[PBEsol] hexagonal AlZr₂O in P6₃/mmc: lowest ω_opt(Γ) (< 0 if imaginary) = 79.74 cm⁻¹, basal-plane resistivity due to electron-phonon scattering at 300 K = 77.95 μΩ·cm, e-ph resistivity at 300 K (I ∥ c) = 112.1 μΩ·cm, dimensionless electron–phonon coupling λ_el-ph = 0.674, mean free path l_e of conduction electrons at 300 K = 2.357 nm
[r²SCAN] Bi2O2S in C2/c: lowest ω_opt(Γ) (< 0 if imaginary) = 44.80 cm⁻¹, mean clamped-ion dielectric constant = 8.318, orientationally averaged refractive index in the long-wavelength limit = 2.884